With RPBE//rev-vdW-DF2, we obtain for the reaction Ru(CH2CHCHCH2)(PhEt)* → Ru(PhEt)* + CH2CHCHCH2* on Ru(0001) precovered with 7.5 H per nm² (1.59 nm² cell, PhEt: ethylbenzene) (remark: a bond is so stretched that an adsorbate may be little more than its pieces; the barrier may be far too high, as the path may not begin at the reactant's lowest pose; DFT didn't follow the whole path) an activation energy from the adsorbed reactant of 1.42 eV.
Calculations on a C atom (bonded to 2 H, N and C; one of 2 alike) of intact adsorbed SiH3(NEt2) on amorphous HfO2 with 6.7 OH per nm² (coverage 0.84 per nm²) with r²SCAN ΔSCF on r²SCAN+rVV10 geometries (remark: its lab check passed, but had no case like this; one small patch, and a learned potential made the glass) yield a binding energy E_b of the carbon 1s level with respect to the vacuum level of the surface without adsorbates (calibrated to one measured line) of 290.40 eV.
Calculations on trimethylchlorosilane (TMCS) adsorbed on clean Nb(110) (coverage 0.81 per nm², reacted: split into SiC3H9 (on Nb) and Cl (on Nb), 1 Si-Cl bond opened) with rev-vdW-DF2 (remark: the same calculation in r2SCAN+rVV10 missed its lab check; other products may be lower) yield a reactive adsorption energy E_ads vs. gas-phase adsorbate (more negative = stronger binding) of -2.54 eV.
With LAK on r²SCAN geometries, we obtain for a Ga atom (bonded to 4 O; 3.70 Å from the defect) at an O vacancy with one H 4.3 Å away (charge +1; as H on metal; the missing O was bonded to 1 In and 2 Ga; the metals nearest to the vacant site are Ga at 1.9 Å, In at 2.0 Å, Ga at 2.3 Å, In at 2.9 Å and Ga at 3.5 Å) in amorphous In-Ga-O with In:Ga = 1:2 (remark: such values missed their lab check; a learned potential made the glass) a ⁷¹Ga C_Q of -14.4 MHz.
Calculations on interstitial H (1.2 Å outside the electrode's outer plane; nearest its centre are H at 0.0 Å, W at 1.9 Å and W at 1.9 Å) in a stack of amorphous HfO2 sandwiched between W(110) electrodes with 6.2 additional O atoms/nm² with PBEsol on r²SCAN geometries (remark: atoms' shifts narrowly missed their lab check; one small model of the interface; the stack has a lower, rebuilt form) yield an initial-state shift in the 4f binding energy of one tungsten atom caused by the defect centered 3.5 Å away of 0.01 eV, an initial-state shift in the 4f binding energy of one tungsten atom caused by the defect centered 3.6 Å away of 0.02 eV and an initial-state shift in the 4f binding energy of one hafnium atom caused by the defect centered 3.7 Å away of 0.04 eV.
With TASK, we obtain for O interstitial near the amorphous HfO2/amorphous In2O3 interface (at a depth of 1.4 Å in amorphous In2O3 from interface 1, bonded to 2 In + 1 O for q = +2 and to 4 In for q = -2) (remark: one site in one model; not converged with the cell's size; its depth differs with its charge; the same calculation in HSE06 missed its lab check) an effective correlation energy U (negative for negative-U behavior), charge state 0 of 1.18 eV.
With DFT (r2SCAN), we obtain for an O atom (bonded to 1 Ga and 3 Zn; to 1 Ga and 2 Zn without the defect; 3.46 Å from the defect) at interstitial H (charge -1; as a hydroxyl; nearest metals Zn at 2.6 Å, Zn at 2.7 Å, Zn at 2.9 Å, Ga at 3.0 Å and In at 3.2 Å) in amorphous indium gallium zinc oxide with an atomic ratio of In:Ga:Zn = 1:3:6 (remark: such values missed their lab check; a learned potential made the glass; it may ionize in a larger cell; metals trap two of the electrons, and in HSE06 such forms are almost never as stable as charge +1) a ¹⁷O quadrupolar coupling constant C_Q of 3.73 MHz and a η (EFG) of 0.49.
With DFT (r2SCAN), we obtain for an O atom (bonded to 2 In and 2 Ga; 3.68 Å from the defect) at an O vacancy holding two H (charge +2; as one H on metal and a hydroxyl; the missing O was bonded to 2 In and 2 Ga; nearest metals Ga at 1.8 Å, In at 2.4 Å, Ga at 2.4 Å, In at 2.4 Å and Ga at 3.4 Å) in amorphous In-Ga-O with In:Ga = 3:1 (remark: not checked against measurements; a learned potential made the glass; without the cell's charged background, about 0.2 eV higher per unit of positive charge; with the core hole its sign may differ) an initial-state contribution to the O 1s binding energy shift from the average over O atoms in the defect-free film of 0.62 eV and an O 1s binding energy shift in the initial-state approximation, relative to the same atom without the defect of -0.32 eV.
Calculations on the band of the Mo-O stretch of O bonded to Mo (one mode per cell) at the reacting site after the step MoO2Cl2 → MoOCl2* + O* on clean (111) surface of copper (cell area 0.9 nm²) with DFT-PBEsol (remark: such values missed their lab check in r2SCAN+rVV10; the product may have lower forms) yield a harmonic wavenumber of 1001 cm^-1.
With r²SCAN+rVV10, we obtain for lanthanum and vanadium co-doped tetragonal-phase Hf0.5Zr0.5O2 (P42/nmc), at 9.38% and 9.38% of cation sites, respectively (no applied stress, one SQS realization with cell contents Hf13Zr13La3V3O64) (remark: the tetragonal cell is distorted, and is tetragonal only on average) an ECN(La) of 7.7, an average bond length of La of 2.425 Å, an ECN(Hf) of 6.4, an average bond length of Hf of 2.129 Å, an ECN(Zr) of 6.4 and an average bond length of Zr of 2.141 Å.
With optB88-vdW on rev-vdW-DF2 geometries, we obtain for an ordered monolayer of the carboxylic acid C13H26O2 (R-COOH → RCOO* + H*, R = dodecyl, H* on a surface anion) on bare rutile SnO2(110) (4.66 molecules per nm², 2 per cell) (remark: not checked against measurements; sensitive to the slab's thickness; not every molecule is bonded to the surface; protons moved, so the layer isn't quite the equation's product) a ΔE_rxn per molecule (vs uncoated surface + gas, negative if favourable) of -3.27 eV.
Calculations on gaseous NbCl4 (name: niobium tetrachloride) with binary-encounter-Bethe (BEB) theory on G0W0 levels//ωB97X-D3(BJ) (remark: not checked against measurements) yield an electron-impact ionization rate constant (Maxwellian EEDF, T_e = 2 eV) of 4e-16 m³/s, an electron-impact ionization rate constant (Maxwellian EEDF, T_e = 3 eV) of 3.5e-15 m³/s, an electron-impact ionization rate constant (Maxwellian EEDF, T_e = 5 eV) of 2.4e-14 m³/s and an electron-impact ionization rate constant (Maxwellian EEDF, T_e = 10 eV) of 1.3e-13 m³/s.